Computed values

| formula | space group | system | method | mean atomic volume [A^3/atom] |
|---|---|---|---|---|
| Ba2Ir2RhAuB4 | C222 | - | r²SCAN | 17.8 |
| Ti4Zn | I4/mmm | biaxial ε∥ = -2.4%, (100) plane | HSE06 | 16.1 |